According to r²SCAN, Cu3GeS4 (Pmn2_1) has a mean Bader basin volume (Cu) of 13.2 Å³, a mean Bader basin volume (Ge) of 13.3 Å³ and a mean Bader basin volume (S) of 22.7 Å³. At the r2SCAN+rVV10 level, LiMgIn2Br5 (Cmc2_1) shows a mean Bader basin volume (Li) of 3.8 Å³, a mean Bader basin volume (Mg) of 6.1 Å³, a mean Bader basin volume (In) of 29.6 Å³ and a mean Bader basin volume (Br) of 37.8 Å³. According to r²SCAN, AgSn4(PO4)6 (P-1) has a mean Bader basin volume (Ag) of 18.1 Å³, a mean Bader basin volume (Sn) of 9.4 Å³, a mean Bader basin volume (P) of 2.7 Å³ and a mean Bader basin volume (O) of 15.7 Å³. At the r²SCAN level, HfTi5Al3 (P6_3/mcm) shows a mean Bader basin volume (Hf) of 17.8 Å³, a mean Bader basin volume (Ti) of 13.9 Å³ and a mean Bader basin volume (Al) of 22.3 Å³.